{"compound": "Ag", "space_group": "R-3m, rhombohedral", "system": "uniaxial strain ∥ [1-100]: +3%", "method": "DFT (r2SCAN)", "remark": "doubtful", "strain energy [meV/atom]": 4.111}
{"compound": "NaBiTe2", "space_group": "I4_1/amd, tetragonal", "system": "+2.25% shear, axes [110] and [001]", "method": "DFT (LDA)", "remark": "doubtful: the cells may differ in a second way, such as a distortion that only some of them made, so their differences needn't come from the stated change", "strain energy [meV/atom]": 0.102, "σ_shear [GPa]": 0.222}
{"compound": "rock-salt ScN", "space_group": "Fm-3m", "system": "+4.5% biaxial strain in the (001) plane", "method": "SevenNet-0 (machine-learned potential)", "strain energy [meV/atom]": 43.44, "average in-plane stress (σxx + σyy)/2 (tensile > 0) [GPa]": 13.35}
{"compound": "SnGeS2Se2", "system": "sheet, -2% uniaxial strain along a shortest lattice vector", "method": "MACE-MPA-0 (machine-learned potential)", "strain energy [meV/atom]": 2.806, "uniaxial stress (tension positive) [N/m]": -1.179}
{"compound": "In4Se3S", "space_group": "P3m1, trigonal", "system": "uniaxial strain ∥ [1-100]: -0.5%", "method": "MACE-MPA-0+D3(BJ) (machine-learned potential)", "strain energy [meV/atom]": 0.136, "uniaxial stress σ (positive in tension) [GPa]": -0.295}
{"compound": "Ti2CN", "space_group": "P4/mmm", "system": "+0.5% biaxial strain in the (100) plane", "method": "GFN1-xTB (tight binding)", "strain energy [meV/atom]": 0.847, "average in-plane stress (σxx + σyy)/2 (tensile > 0) [GPa]": 2.213}
{"compound": "ScInAlN3", "space_group": "P3m1, trigonal", "system": "ε_biax = +2% in the (0001) plane, all other strains zero", "method": "DFT (PBEsol)", "strain energy [meV/atom]": 13.33, "average in-plane stress (σxx + σyy)/2 (tensile > 0) [GPa]": 9.825}
{"compound": "HfSTe", "system": "sheet, both in-plane lattice constants changed by +0.5%", "method": "DFT (PBE)", "strain energy [meV/atom]": 0.430, "average in-plane stress (tensile positive) [N/m]": 0.358}